Computed values

phonons at Γ and the response to a field (r²SCAN+rVV10) run on Al1 Cu2 Ga1 Te4 in I-4, no. 82 finished: low-frequency dielectric constant used as input to AMSET = 11.6, effective polar phonon energy = 29 meV
phonons at Γ and the response to a field (r²SCAN) run on BaCu2SnS4 in P3121, temperature: 900, bands: hse06, carriers: holes, doping: 19 finished: low-frequency dielectric constant used as input to AMSET = 11.6, effective polar phonon energy = 26 meV
phonons at Γ and the response to a field (r²SCAN+rVV10) run on Be1 O3 Zn2 in Cmc2₁, no. 36, temperature: 600, bands: hse06, carriers: electrons, doping: 19 finished: low-frequency dielectric constant used as input to AMSET = 8.5, effective polar phonon energy = 78 meV
phonons at Γ and the response to a field (r²SCAN) run on Al1 Sb1 Te1 Zn1 in R3m, no. 160 finished: low-frequency dielectric constant used as input to AMSET = 11.2, effective polar phonon energy = 28 meV
phonons at Γ and the response to a field (r²SCAN) run on F1 Ga1 O1 in Pmn2₁, no. 31 finished: low-frequency dielectric constant used as input to AMSET = 12.4, effective polar phonon energy = 59 meV
phonons at Γ and the response to a field (r²SCAN+rVV10) run on anorpiment (arsenious sulfide) finished: low-frequency dielectric constant used as input to AMSET = 8.1, effective polar phonon energy = 32 meV
phonons at Γ and the response to a field (r²SCAN+rVV10) run on Rb2 Te3 in Pnma, no. 62 finished: low-frequency dielectric constant used as input to AMSET = 12.6, effective polar phonon energy = 13 meV
phonons at Γ and the response to a field (r²SCAN) run on B1 Cu1 S1 Se1 in Cc, no. 9, temperature: 600, bands: hse06, carriers: holes, doping: 19 finished: low-frequency dielectric constant used as input to AMSET = 9.6, effective polar phonon energy = 53 meV
phonons at Γ and the response to a field (r²SCAN+rVV10) run on Sb1 Si1 Te3 in R-3, no. 148 finished: low-frequency dielectric constant used as input to AMSET = 33.4, effective polar phonon energy = 17 meV
phonons at Γ and the response to a field (r²SCAN) run on Ba1 Cu2 Te2 in Pnma, no. 62 finished: low-frequency dielectric constant used as input to AMSET = 16.7, effective polar phonon energy = 15 meV
phonons at Γ and the response to a field (r²SCAN+rVV10) run on ordered In₀.₈₇₅Ga₀.₁₂₅P in F-43m, no. 216 finished: low-frequency dielectric constant used as input to AMSET = 12.5, effective polar phonon energy = 43 meV
phonons at Γ and the response to a field (r²SCAN+rVV10) run on Ge1 Te4 Zr1 in Cmc2₁, no. 36, temperature: 600, bands: hse06, carriers: holes, doping: 19 finished: low-frequency dielectric constant used as input to AMSET = 16.7, effective polar phonon energy = 15 meV
phonons at Γ and the response to a field (r²SCAN+U) run on double perovskite barium zinc tungstate finished: low-frequency dielectric constant used as input to AMSET = 31.9, effective polar phonon energy = 62 meV
phonons at Γ and the response to a field (r²SCAN+rVV10) run on Al1 Cd1 S1 Sb1 in R3m, no. 160 finished: low-frequency dielectric constant used as input to AMSET = 10.6, effective polar phonon energy = 30 meV
phonons at Γ and the response to a field (r²SCAN) run on Be1 Cd1 P4 Si2 in I-4, no. 82 finished: low-frequency dielectric constant used as input to AMSET = 11.2, effective polar phonon energy = 54 meV
phonons at Γ and the response to a field (r²SCAN) run on ordered Mg₀.₅Cd₀.₅Se in P-4m2, no. 115 finished: low-frequency dielectric constant used as input to AMSET = 8.1, effective polar phonon energy = 29 meV
phonons at Γ and the response to a field (r²SCAN+rVV10) run on Cu2 S3 Si1 in Cmc2₁, no. 36, temperature: 600, carriers: holes, doping: 19 finished: low-frequency dielectric constant used as input to AMSET = 9.5, effective polar phonon energy = 51 meV
phonons at Γ and the response to a field (r²SCAN+rVV10) run on Cd1 Ga1 S1 Sb1 in R3m, no. 160 finished: low-frequency dielectric constant used as input to AMSET = 12.2, effective polar phonon energy = 31 meV
phonons at Γ and the response to a field (r²SCAN+rVV10) run on ordered ZnSe₀.₇₅S₀.₂₅ in P-43m, no. 215, temperature: 600, bands: hse06, carriers: holes, doping: 19 finished: low-frequency dielectric constant used as input to AMSET = 9.1, effective polar phonon energy = 34 meV
phonons at Γ and the response to a field (r²SCAN) run on Cu2 Ge1 S2 Se2 Zn1 in Pmn2₁, no. 31 finished: low-frequency dielectric constant used as input to AMSET = 10.9, effective polar phonon energy = 30 meV
phonons at Γ and the response to a field (r²SCAN) run on AgCuIn10S16 in P-4m2 finished: low-frequency dielectric constant used as input to AMSET = 13.3, effective polar phonon energy = 36 meV
phonons at Γ and the response to a field (r²SCAN) run on O8 Te3 Zn2 in C2/c, no. 15 finished: low-frequency dielectric constant used as input to AMSET = 17.0, effective polar phonon energy = 52 meV
phonons at Γ and the response to a field (r²SCAN) run on Mg1 Sb2 in I4₁22, no. 98 finished: low-frequency dielectric constant used as input to AMSET = 17.2, effective polar phonon energy = 19 meV
phonons at Γ and the response to a field (r²SCAN) run on Ca3 Hg1 O4 in Pmmn, no. 59 finished: low-frequency dielectric constant used as input to AMSET = 11.1, effective polar phonon energy = 57 meV
phonons at Γ and the response to a field (r²SCAN) run on La2 O4 Zn1 in P4₂/ncm, no. 138, temperature: 900, bands: hse06, carriers: electrons, doping: 19 finished: low-frequency dielectric constant used as input to AMSET = 37.1, effective polar phonon energy = 58 meV
phonons at Γ and the response to a field (r²SCAN+rVV10) run on Al1 S6 Y3 in Cmc2₁, no. 36 finished: low-frequency dielectric constant used as input to AMSET = 12.1, effective polar phonon energy = 40 meV
phonons at Γ and the response to a field (r²SCAN) run on Ga2 Ge1 N4 Zn1 in I-42m, no. 121 finished: low-frequency dielectric constant used as input to AMSET = 10.0, effective polar phonon energy = 88 meV
phonons at Γ and the response to a field (r²SCAN+rVV10) run on N3 Sc1 Y2 in P-3m1, no. 164 finished: low-frequency dielectric constant used as input to AMSET = 65.8, effective polar phonon energy = 72 meV
phonons at Γ and the response to a field (r²SCAN+rVV10) run on kesterite Ag2ZnGeS4 in I-4 finished: low-frequency dielectric constant used as input to AMSET = 9.1, effective polar phonon energy = 34 meV
phonons at Γ and the response to a field (r²SCAN) run on Ga4 In2 O9 in C2/m, no. 12, temperature: 900, bands: hse06, carriers: electrons, doping: 19 finished: low-frequency dielectric constant used as input to AMSET = 10.5, effective polar phonon energy = 66 meV
phonons at Γ and the response to a field (r²SCAN) run on ordered Mg₀.₂Zn₀.₈Se in P3m1, no. 156 finished: low-frequency dielectric constant used as input to AMSET = 8.8, effective polar phonon energy = 32 meV
phonons at Γ and the response to a field (r²SCAN+rVV10) run on In1 Na1 Sn2 in P2₁2₁2₁, no. 19 finished: low-frequency dielectric constant used as input to AMSET = 26.4, effective polar phonon energy = 11 meV